First-principles data

- (211) Zn4PS2I surface in I-42m: r²SCAN surface energy σ 0.46 J/m2
- (012) TcMo3V4 surface in Pmmm: r²SCAN surface energy σ 2.90 J/m2
- (116) Bi2AlIn surface in I-42d: r2SCAN+rVV10 surface energy σ 0.55 J/m2
- (001) WTeSe surface in P2_1/m: r2SCAN+rVV10 surface energy σ 0.17 J/m2
- CsAlAs2Se5 in P1, (011) surface: r²SCAN surface energy σ 0.28 J/m2
- (110) AlGa2Ni5 surface in Cmmm, NSP calculation: r²SCAN surface energy σ 2.08 J/m2
- OsBe5 in F-43m, (311) surface: r²SCAN surface energy σ 2.12 J/m2
- (101) NbSnO3F surface in Pna2_1: r²SCAN surface energy σ 0.62 J/m2
- Sr4GeTe2 in Cc, (13-1) surface: r2SCAN+rVV10 (remark: may be polar) surface energy σ 0.75 J/m2
- (100) Ga16Zn4HgGe3As24 surface in P2: r²SCAN surface energy σ 0.68 J/m2
- (11-20) SnY3N surface in P6_3/mmc: r²SCAN surface energy σ 1.05 J/m2
- Pd8Cu7In3 in Cmmm, (010) surface: r2SCAN+rVV10 surface energy σ 1.78 J/m2
- (012) CoFeMn surface in P2_1/m: r²SCAN surface energy σ 2.38 J/m2
- TiSb2 in I4/mcm, (312) surface: r2SCAN+rVV10 surface energy σ 1.14 J/m2
- (21-30) GaInSc6 surface in P-6m2: r²SCAN surface energy σ 1.40 J/m2
- (110) MnCe2N3 surface in Immm: GGA-PBEsol surface energy σ 1.55 J/m2